{"compound": "Cu3NiPt", "space_group": "Imm2", "method": "LDA", "remark": "doubtful: it includes the strain energy of another functional's geometry", "enthalpy of formation [eV atom⁻¹]": -0.02}
{"compound": "InAu2Mg3", "space_group": "P4/mmm", "method": "LDA", "remark": "doubtful: it includes the strain energy of another functional's geometry", "enthalpy of formation [eV atom⁻¹]": -0.47}
{"compound": "Sc4Ir3Ag", "space_group": "R-3m", "method": "r²SCAN", "enthalpy of formation [eV atom⁻¹]": -0.93}
{"compound": "Ga2AlN2P", "space_group": "Imm2", "method": "r²SCAN", "enthalpy of formation [eV atom⁻¹]": -0.62}
{"compound": "Cu2Au13", "space_group": "P-1", "method": "r²SCAN", "enthalpy of formation [eV atom⁻¹]": -0.01}
{"compound": "Ti4HfC5", "space_group": "I4/m", "method": "r2SCAN-L", "remark": "doubtful: it includes the strain energy of another functional's geometry", "enthalpy of formation [eV atom⁻¹]": -0.99}
{"compound": "Cs2GeBr5I", "space_group": "I4mm", "method": "PBEsol", "enthalpy of formation [eV atom⁻¹]": -1.26}
{"compound": "In5Pt", "space_group": "I4/mcm", "method": "BEEF-vdW", "remark": "doubtful: it includes the strain energy of another functional's geometry", "enthalpy of formation [eV atom⁻¹]": -0.13}
{"compound": "K2CsCl3", "space_group": "Immm", "method": "PET-MAD-S 1.6 (machine-learned potential)", "enthalpy of formation [eV atom⁻¹]": -2.24}
{"compound": "RhSe2O8", "space_group": "C2/m", "method": "rev-vdW-DF2", "enthalpy of formation [eV atom⁻¹]": -0.55}
{"compound": "SiBiTe3", "space_group": "R-3", "method": "PET-OMAD-S+D3(BJ) (machine-learned potential)", "enthalpy of formation [eV atom⁻¹]": -0.14}
{"compound": "CrMoAsP3", "space_group": "Cm", "method": "LDA", "remark": "doubtful: it includes the strain energy of another functional's geometry", "enthalpy of formation [eV atom⁻¹]": -0.43}
{"compound": "Mg2HgZn2Se5", "space_group": "I-4m2", "method": "PBEsol", "enthalpy of formation [eV atom⁻¹]": -0.78}
{"compound": "TiHf3Se8", "space_group": "P-3m1", "method": "N12", "remark": "doubtful: it includes the strain energy of another functional's geometry", "enthalpy of formation [eV atom⁻¹]": -1.18}
{"compound": "ZnHgSSe", "space_group": "Pm", "method": "HSE06", "enthalpy of formation [eV atom⁻¹]": -0.57}
{"compound": "TaSn3Te4S2Se2", "space_group": "Pm", "method": "rev-vdW-DF2", "enthalpy of formation [eV atom⁻¹]": -0.33}